According to r2SCAN+rVV10, a free-standing 2D crystal of Ge2SbS3 (P2_1/m, No. 11) (2 layers) has a density of states within about 0.2 eV of the Fermi level of 0.153 states/eV per atom.